DFT results

With r²SCAN, we obtain for trigonal W4NbCN4 (P3m1, trigonal) an a of 2.893 Å and a length of lattice vector c of 14.33 Å.
Calculations on triclinic Ga8N3P3Sb2 (P1, triclinic) with HSE06 yield an electronic DOS in a window of about ±0.4 eV centered on the Fermi energy of 0.067 states/eV per atom.
With r²SCAN, we obtain for Ti substituting for In (6-fold site) in MgCdIn4O8 (C2/m) (1 in 8) a calculated largest eigenvalue gap in the neighborhood of the Fermi level of 1.157 eV and a calculated energy of the lowest unoccupied state relative to the highest occupied state of 0.000 eV.
With HSE06, we obtain for a (110) slab of cubic CuPd2Mg (Fm-3m, cubic) (6.4 Å film) (remark: doubtful: it includes the strain energy of another functional's geometry) a surface energy σ of 1.31 J/m^2.
Calculations on an antimony-on-silicon substitution (site 1 of 2) in trigonal Ti2SiMoC4 (P3m1, trigonal) (1 in 6) with vdW-DF2 yield an electronic DOS in a window of about ±0.4 eV centered on the Fermi energy of 0.417 states/eV per atom.
With GGA-PBEsol, we obtain for Ti2Nb3N5 (C2/m) an atomic volume of 10.0 Å3/atom.
Calculations on a neutral Pt-on-Hf antisite in HfPt2Ag (P4/mmm) (32-atom cell) with r²SCAN yield an electronic DOS in a window of about ±0.4 eV centered on the Fermi energy of 0.305 states/eV per atom.
With r²SCAN, we obtain for the neutral nickel vacancy in hexagonal Ni3Pt3Hf2 (P63/mmc, hexagonal) (48-atom cell) an electronic DOS in a window of about ±0.4 eV centered on the Fermi energy of 0.216 states/eV per atom.
Calculations on a neutral B interstitial in Mn2Rh6B (Fm-3m) (36-atom cell) with r²SCAN yield an electronic DOS in a window of about ±0.4 eV centered on the Fermi energy of 0.863 states/eV per atom and a spin polarisation near the Fermi level of 28.97 %.
With HSE03, we obtain for tetragonal Ir2ZrSc (P4/mmm, tetragonal) an electronic DOS in a window of about ±0.4 eV centered on the Fermi energy of 0.443 states/eV per atom.
With vdW-DF3-opt1, we obtain for fcc Ag (remark: doubtful) an electronic DOS in a window of about ±0.4 eV centered on the Fermi energy of 0.292 states/eV per atom.
With HSE12s, we obtain for a (10-10) slab of hexagonal Al3Cu2PtZr3 (P-62m, hexagonal) (11.4 Å film) a work function Φ of 3.23 eV.
Calculations on a (110) slab of tetragonal CuAgLa2 (P4/mmm, tetragonal) (13.1 Å film) with PET-OMAD-S (machine-learned potential) yield a surface energy σ of 0.73 J/m^2.
With GGA-PBEsol, we obtain for a film with its surfaces parallel to the (010) planes of Pb2FeLiO6 (about 8 Å thick (on the ordered crystal's own axes), with Sn for the outermost Pb) a total magnetic moment per atom of 0.41 μ_B/atom.
Calculations on a (110) slab of tetragonal Pt4Rh (I4/m, tetragonal) (4.4 Å film) with SevenNet-l3i5 (machine-learned potential) yield a surface energy σ of 1.68 J/m^2.
Calculations on a neutral aluminum antisite on the boron site (site 4 of 4) in rhombohedral AlB4P3As2 (R3m, rhombohedral) (70-atom cell, from the pure elements) with MS0 (remark: doubtful: it includes the strain energy of another functional's geometry) yield a defect formation enthalpy ΔH_f of -0.26 eV.